compound	space group	system	method	remark	E_f [eV]
Li2H4O2BrI	Pmm2, No. 25	neutral hydrogen vacancy (site 1 of 2), relative to the pure elements, supercell of 40 atoms	r²SCAN	doubtful: the cell isn't fully relaxed	2.26
Sc3Cu2Zn	P-3m1, No. 164	neutral copper vacancy (site 3 of 3), relative to the pure elements, supercell of 36 atoms	HSE	doubtful: it includes the strain energy of another functional's geometry	1.41
anti-B-sesquioxide-type magnesium nitride	C2/m, No. 12	neutral magnesium vacancy (site 4 of 5), magnesium-rich, 45 atoms/cell	PET-OMat-S+D3(BJ) (machine-learned potential)	-	4.38
Y8As3Te4Se	R-3m, No. 166	neutral tellurium interstitial, relative to the pure elements, supercell of 32 atoms	r²SCAN	-	2.92
InAl5N5P	Cm, No. 8	neutral interstitial lithium atom, relative to the pure elements, supercell of 36 atoms	N12	doubtful: it includes the strain energy of another functional's geometry	1.23
Mo3Pd13	Amm2, No. 38	neutral palladium on the molybdenum site (next to 1 Mo and 11 Pd), molybdenum-rich, 32 atoms/cell	HSE	doubtful: it includes the strain energy of another functional's geometry	-0.05
Y8Ni	P-62m, No. 189	neutral yttrium interstitial, nickel-rich, 27 atoms/cell	HSE	doubtful: it includes the strain energy of another functional's geometry	1.86
Sn4S3SeTe4	Cm, No. 8	neutral tin vacancy (site 3 of 3), relative to the pure elements, supercell of 48 atoms	DFT-LDA	doubtful: it includes the strain energy of another functional's geometry	0.93
NbPt7	C2/m	neutral Nb-on-Pt antisite (next to 3 Nb and 9 Pt), 32-atom cell, Pt-rich	HSE	doubtful: it includes the strain energy of another functional's geometry	2.71
RhAu2Bi4	C2/m, No. 12	neutral rhodium on the gold site (next to 2 Au and 6 Bi), relative to the pure elements, supercell of 28 atoms	optB88-vdW	doubtful: it includes the strain energy of another functional's geometry	-0.06
Au4Ag	I4/mmm, No. 139	neutral silver interstitial, silver-rich, 25 atoms/cell	OFR2	doubtful: it includes the strain energy of another functional's geometry	2.77
Hf5Sn3	P63/mcm, No. 193	neutral tin interstitial, hafnium-rich, 32 atoms/cell	DFT-LDA	doubtful: it includes the strain energy of another functional's geometry	-0.09
TiMo2TaSi4	Pmm2, No. 25	neutral silicon vacancy (next to 4 Mo, 6 Si, 1 Ta and 1 Ti), relative to the pure elements, supercell of 32 atoms	PET-OMat-S (machine-learned potential)	-	2.21
Mg2RhAl4Ge2	C2/m, No. 12	neutral rhodium on the germanium site, relative to the pure elements, supercell of 36 atoms	PET-OMAD-S (machine-learned potential)	-	-0.86
PtNi3Al4	I4/mmm, No. 139	neutral aluminum vacancy, relative to the pure elements, supercell of 32 atoms	GGA-PBEsol	-	2.44
ScZr2ZnN	P4/mmm	neutral Zr vacancy, 30-atom cell, from the pure elements	r²SCAN+D3(BJ)	-	2.30
Ba2Ca2PBiO	I4mm, No. 107	neutral barium vacancy (14-fold site), relative to the pure elements, supercell of 35 atoms	PET-OMat-S (machine-learned potential)	-	2.93
Cd2HgSe2Te	Cm, No. 8	neutral mercury on the cadmium site (next to 2 Se and 2 Te), relative to the pure elements, supercell of 36 atoms	SevenNet-0 (machine-learned potential)	-	0.73
ordered Sr4As0.5P2.5	I-4, No. 82	neutral interstitial hydrogen atom, relative to the pure elements, supercell of 28 atoms	r²SCAN	-	-0.67
Sr3Rh2Cu	R-3c, No. 167	neutral rhodium interstitial, relative to the pure elements, supercell of 24 atoms	HSE	doubtful: it includes the strain energy of another functional's geometry	0.79
Pb4Sn2Se3Te3	P1, No. 1	neutral tin on the selenium site (site 1 of 3), relative to the pure elements, supercell of 24 atoms	r²SCAN	doubtful: it includes the strain energy of another functional's geometry	2.46
Co3NiP4	Pm, No. 6	neutral phosphorus vacancy (next to 4 Co and 2 Ni), relative to the pure elements, supercell of 32 atoms	SOGGA	doubtful: it includes the strain energy of another functional's geometry	1.36
Ag8P	I4/mmm, No. 139	neutral silver vacancy (next to 11 Ag and 1 P), silver-rich, 27 atoms/cell	PET-OMat-S (machine-learned potential)	-	0.66
KTaO3	Pm-3m	neutral H interstitial, 40-atom cell, from the pure elements	MACE-MPA-0 (machine-learned potential)	-	0.44
SnSi5Ge6	P2, No. 3	neutral silicon vacancy (site 1 of 3), relative to the pure elements, supercell of 24 atoms	HSE	doubtful: it includes the strain energy of another functional's geometry	2.96
TiMnRuSi	F-43m	neutral Ti-on-Mn antisite, 32-atom cell, from the pure elements	r²SCAN	-	0.23
CaScCuS2Te	Cmcm	neutral Te-on-Cu antisite, 36-atom cell, from the pure elements	r²SCAN	doubtful: the cell, or its vacuum, may be too small for this result	3.95
ordered Ga0.5Al0.5Bi	R3m, No. 160	neutral gallium vacancy, relative to the pure elements, supercell of 28 atoms	WC	doubtful: it includes the strain energy of another functional's geometry	1.25
CaYAgCu	F-43m, No. 216	neutral calcium on the yttrium site, relative to the pure elements, supercell of 32 atoms	PET-OMat-S (machine-learned potential)	-	0.02
InGa7PSb7	Cm	neutral Sb vacancy (site 3 of 7), 32-atom cell, from the pure elements	r²SCAN+SOC	doubtful: it includes the strain energy of another functional's geometry	2.95
VNi2Te3	P21/m, No. 11	neutral vanadium interstitial, relative to the pure elements, supercell of 24 atoms	BEEF-vdW	doubtful: it includes the strain energy of another functional's geometry	0.15
NbMoN2	Pmma, No. 51	neutral niobium vacancy, relative to the pure elements, supercell of 32 atoms	HSE	doubtful: it includes the strain energy of another functional's geometry	3.15